Compound & Space group & Theory & Volume [Å³/atom] \\
\hline
monoclinic Ba23HgSb8B8O24 & No. 8 & HSEsol & 24.1 \\
tetragonal ThY2SiON4 & No. 140 & r2SCAN & 12.4 \\